Mg2AgO6I in R3, Zn substituting for Ag, 1 in 4 | r²SCAN | computed widest DOS gap near the Fermi level EF 1.385 eV | computed E_LUMO − E_HOMO 0.000 eV